With PBEsol on r²SCAN geometries, we obtain for Co replacing Ir in IrSi in Pnma (remark: not checked against measurements) a solution energy of Co relative to bulk Co and bulk Ir of 0.32 eV.

Calculations on an O atom (bonded to 2 In, 1 Ga and 1 Zn; 3.04 Å from the defect) at an O vacancy with one H 4.0 Å away (charge -1; as H on metal; the missing O was bonded to 2 In and 1 Ga; the metals nearest to the vacant site are Zn at 1.7 Å, In at 2.0 Å, In at 2.5 Å, Zn at 3.0 Å and Ga at 3.5 Å) in a-InGaZnO4 (cooling rate 270 K/ps) with HSE06 on r²SCAN geometries (remark: such values missed their lab check; a learned potential made the glass; it may ionize in a larger cell; metals trap two of the electrons, and in HSE06 such forms are almost never as stable as charge +1) yield a ¹⁷O QCC (C_Q) of 1.68 MHz.

Calculations on an N atom (in C2H6N; bonded to 2 C, and to Ga of the surface) of the adsorbed product of the step Ti(NMe2)4 → Ti(NMe2)3* + NMe2* on bare GaAs (110) substrate (coverage = 0.74/nm2) with r²SCAN+rVV10 (remark: the product may have lower forms) yield a length of the N–C bond of 1.44 Å, a r(N_ads–Ga_surf) of 1.86 Å and a vertical distance above the highest heavy atom of the adsorbate-free surface of 1.6 Å.

Calculations on Br replacing F in sellaite (MgF2) (atoms exchanged with reservoirs of the pure elements) with rev-vdW-DF2 with HSE06 band edges (remark: not checked against measurements) yield a defect formation energy E^f for a mid-gap Fermi level of 5.70 eV and a thermodynamically stable charge state at EF = E_VBM + Eg/2 of 0.00 e.